Within PBE, orthorhombic OsPAs [#31] (pressure: 2 GPa) is found to have a longest distance from Os to its first shell of neighbours of 2.523 Å and a change in volume of -1.055 %.